DFT results

We ran HSEsol on SrSnS3 in #160 and found that its calculated Eg (direct) is 0.746 eV.
When RbBr2Cl in #123 is calculated with DFT (PBEsol), the mass density is 2.796 g cm⁻³, the avg. NN distance rNN is 2.704 angstrom, the unit-cell parameter a is 4.556 angstrom, the unit cell dimension c is 8.032 angstrom and the average of the 4 shortest interatomic distances from the Rb site is 3.222 angstrom.
When PbGe7 in P3m1 (at 1 GPa) is calculated with DFT (PBE), the calculated band gap Eg is 0.0 eV.
We ran PBE+D3 on GaAlP2 in P3m1 (-0.75% uniaxial strain along [11-20]) and found that its atomic volume is 21 Å³/atom.
We ran PET-OMat-S (machine-learned potential) on MgMnTe2 in #164 (remark: not the ground state) and found that its E_form is -0.5 eV atom⁻¹.
We ran DFT (LDA) on HfZrS3Se in #156 (remark: doubtful: the gap is so narrow that the bands may be inverted) and found that its electron effective mass is 0.48 m_0.
When Mn2PBr in P3m1 (on the lattice of Mn2PI) is calculated with DFT (PBE), the N(E) within ~0.2 eV of EF is 0.876 states/eV per atom, the average vF is 1.788 10⁵ m/s, the spin polarization near the Fermi level is -62.69 % and the largest atomic spin magnetic moment is 3.966 μB.
We ran rev-vdW-DF2 on In2Al2N3Sb in #156 (-2% biaxial strain in the (0001) plane) and found that its N(E) within ~0.2 eV of EF is 0.138 states/eV per atom, its energy relative to the unstrained structure is 11.65 meV per atom and its mean in-plane stress σ∥ (positive = tensile) is -5.698 GPa.
We ran DFT (PBE) on LaErPAs in #160 (+0.5% uniaxial strain along [0001]) and found that its atomic volume is 26 Å³/atom.
We ran PBE+U on FeCrGaO4 in Imma and found that its E_form is -2.1 eV atom⁻¹.
When gamma-TiCu in P4/nmm is calculated with DFT (PBE), the calculated band gap Eg is 0.0 eV.
When WC-type MoC is calculated with PET-MAD-S 1.6 (machine-learned potential) (remark: without LO-TO splitting), the maximum zone-center phonon frequency (no LO-TO splitting) is 538 1/cm.